Calculated properties

* iron germanide Fe2Ge in P-3m1: r²SCAN per-atom electron population of the occupied Fe(3d) states 6.8, centre of gravity of the occupied Fe 3d states with respect to the Fermi energy -2.66 eV, per-atom electron population of the occupied Ge(4s) states 1.5, centre of gravity of the occupied Ge 4s states with respect to the Fermi energy -10.01 eV, per-atom electron population of the occupied Ge(4p) states 3.2, centre of gravity of the occupied Ge 4p states with respect to the Fermi energy -4.60 eV
* CdCr2PaO8 in I-4m2: r²SCAN+U average Bader charge of Cd 1.46 e, average Bader charge of Cr 2.06 e, average Bader charge of Pa 3.05 e, average Bader charge of O -1.08 e
* ZnTiAs2O6 in Pm: r²SCAN magnitude of the Ti quadrupole coupling constant 33.7 MHz, maximum titanium nuclear quadrupole resonance (NQR) frequency 6.99 MHz
* lanthanum iron boride La2FeB10 in Pbam: r²SCAN La-site V_zz 5.46 ×10²¹ V/m², asymmetry parameter of the electric field gradient at La 0.49, magnitude of the La quadrupole coupling constant 27.2 MHz, maximum lanthanum nuclear quadrupole resonance (NQR) frequency 5.68 MHz, Fe-site V_zz -6.99 ×10²¹ V/m², asymmetry parameter of the electric field gradient at Fe 0.28
* vanadium zinc aluminum carbide V4ZnAlC2 in P-6m2: r²SCAN elastic tensor component C11 347 GPa, elastic tensor component C12 79.7 GPa, elastic tensor component C13 109 GPa, elastic tensor component C33 305 GPa, elastic tensor component C44 114 GPa
* intermetallic ZnIn6Ga in Amm2: r²SCAN ħω_p (intraband, unscreened) 9.23 eV, lowest of the three principal unscreened plasma energies 9.12 eV, ħω of the lowest plasmon 11.34 eV, LSPR quality factor −ε′/ε″ (λ = 633 nm) 2.6, opaque-surface solar absorptance α_sol 9 %, visible light transmittance of a 10 nm film 14 %
* Ba4LuSbO8 in Cmmm: r²SCAN E_form -2.9 eV per atom
* intermetallic CrRhPt2 in I4/mmm: r²SCAN cell volume per atom 14 Å³/atom
* HfZrCuSi4 in Cmcm: r²SCAN real part of the dielectric constant at a wavelength of 633 nm 6.2, ε_2 at 633 nm 24
* RbNa2LiH4 in Cmcm: r²SCAN NN Li–H separation 1.84 Å, NN Na–H separation 2.32 Å, NN Rb–H separation 2.92 Å
* potassium protactinium neptunium nitride K2PaNpN4 in P2/m: r²SCAN μ_Np 1.88 μ_B
* CsAlH4 in Pnma: r²SCAN bandgap pressure coefficient α_P -63.0 meV/GPa, theoretical derivative of the band gap with respect to ln V 0.62 eV, bulk modulus of elasticity 9.8 GPa